DFT results

Crystal & Symmetry & System & Method & Mean Fe-site bond distance (CN = 6) [angstrom] \\
\hline
FePtF₆ & R3̄ & with the lattice vectors of CuPtF₆ & r²SCAN & 1.948 \\